crystal & symmetry & theory & remark & result \\
\hline
ordered Mg$_{0.25}$Cd$_{0.5}$Hg$_{0.25}$O & Cmmm, No. 65 & r2SCAN+D3(BJ) & doubtful: it includes the strain energy of another functional's geometry & excess enthalpy over a mechanical mixture of Cmmm MgCd$_3$O$_4$ and Cmmm MgHg$_3$O$_4$ -9.551 meV per atom \\
cesium potassium sulfide CsKS & R$\bar{3}$m, No. 166 & MACE-MPA-0 (machine-learned potential) & without LO-TO splitting & maximum zone-center phonon frequency (no LO-TO splitting) 169 cm^-1 \\